Calculated properties

monoclinic AgK2S6Yb3 (No. 12) was studied in DFT-PBEsol, where its formation energy equals -1.4 eV per atom.
Within hybrid DFT (HSE06), tetragonal CaSe2Te (No. 99) is found to have a formation energy of -0.9 eV per atom.
tetragonal BiPd6Zr (No. 123) was studied in rev-vdW-DF2, where its formation energy equals -0.5 eV per atom.
trigonal K2O2Sr (No. 164) was studied in MACE-MPA-0 (machine-learned potential), where its formation energy equals -1.7 eV per atom.
hexagonal BaO3Pd (No. 186) was studied in MACE-MPA-0 (machine-learned potential), where its formation energy equals -1.6 eV per atom.
cubic Al3GaNb4Ru4Ti4 (No. 215) was studied in MS-PBEl (remark: doubtful: it includes the strain energy of another functional's geometry), where its formation energy equals -0.4 eV per atom.
orthorhombic FeNiPtRh (No. 47) was studied in RPA@PBEsol (remark: doubtful: it includes the strain energy of another functional's geometry), where its formation energy equals -0.2 eV per atom.
Within revTPSS, rhombohedral N2Zr3 (No. 167) (remark: doubtful: it includes the strain energy of another functional's geometry) is found to have a formation energy of -1.5 eV per atom.
monoclinic Ag2AuTe2 (No. 12) was studied in PET-OMat-S (machine-learned potential), where its formation energy equals 0.0 eV per atom.
tetragonal AlGaNi2Sr (No. 119) was studied in r²SCAN+rVV10 (remark: doubtful: it includes the strain energy of another functional's geometry), where its formation energy equals -0.3 eV per atom.
Within PET-OMat-S (machine-learned potential), tetragonal Ag2LuMg (No. 123) is found to have a formation energy of -0.3 eV per atom.
tetragonal C4H12Cl2CuN20 (No. 104) was studied in HSE06+D3(BJ), where its formation energy equals -0.1 eV per atom.
Within SOGGA, Pb2SnBeTe4 (C2/m) (remark: doubtful: it includes the strain energy of another functional's geometry) is found to have a formation energy of -0.2 eV per atom.
Within hybrid DFT (HSE06), tetragonal Fe2Ni2PdPt (No. 123) (remark: doubtful: it relaxed to a cell whose proportions differ from the given one's by over 8%) is found to have a formation energy of -0.3 eV per atom.
tetragonal Cd3Mg2SeTe4 (No. 107) was studied in r²SCAN-L (remark: doubtful: it includes the strain energy of another functional's geometry), where its formation energy equals -0.6 eV per atom.
Within hybrid DFT (HSE06), CaGa2Se2Te2 (Cccm) is found to have a formation energy of -1.0 eV per atom.
Within SevenNet-0 (machine-learned potential), trigonal Cl6NaTi2 (No. 162) is found to have a formation energy of -1.7 eV per atom.
Within vdW-DF3-opt1, monoclinic Ga4Hg2In (No. 12) (remark: doubtful: it includes the strain energy of another functional's geometry) is found to have a formation energy of 0.0 eV per atom.
Within DFT (r2SCAN), monoclinic As2Ga5N3 (No. 5) is found to have a formation energy of -0.3 eV per atom.
Within WC, tetragonal AuCaLi3 (No. 107) (remark: doubtful: it includes the strain energy of another functional's geometry) is found to have a formation energy of -0.3 eV per atom.
orthorhombic Co5Ru3 (No. 65) was studied in mBEEF (remark: doubtful: it includes the strain energy of another functional's geometry), where its formation energy equals 0.1 eV per atom.
Within DFT (LDA), orthorhombic TiS3 (titanium trisulfide) (No. 63) is found to have a formation energy of -1.3 eV per atom.
Within DFT (r2SCAN), rhombohedral CdSe2Te2Zn3 (No. 160) is found to have a formation energy of -0.4 eV per atom.
Within PET-MAD-S 1.6 (machine-learned potential), triclinic ordered SnSe0.25S0.75 (No. 2) (remark: doubtful: it includes the strain energy of another functional's geometry) is found to have a formation energy of -0.5 eV per atom.
Within DFT-PBEsol, trigonal Al2In4N3Sb3 (No. 156) is found to have a formation energy of 0.0 eV per atom.
Within TPSS, Mn5Co (Pmmm) (remark: doubtful: it includes the strain energy of another functional's geometry) is found to have a formation energy of 0.1 eV per atom.
γ-lead tetragermanate was studied in hybrid DFT (HSE06), where its formation energy equals -1.6 eV per atom.
Within hybrid DFT (HSE06), monoclinic Ge2SbSeTe2 (No. 6) (remark: doubtful: it includes the strain energy of another functional's geometry) is found to have a formation energy of 0.0 eV per atom.
Within DFT (LDA), hexagonal ordered W0.75Mo0.25S2 (No. 187) (remark: doubtful: it includes the strain energy of another functional's geometry) is found to have a formation energy of -1.0 eV per atom.
Within r²SCAN+rVV10, cubic NiTi7 (No. 229) (remark: doubtful: it includes the strain energy of another functional's geometry) is found to have a formation energy of 0.1 eV per atom.
Y4Al3N7 (R3m) was studied in DFT-PBEsol, where its formation energy equals -1.4 eV per atom.
MgAl2Se4 (Ima2) (C2 order) was studied in DFT (LDA) (remark: doubtful: it includes the strain energy of another functional's geometry), where its formation energy equals -0.9 eV per atom.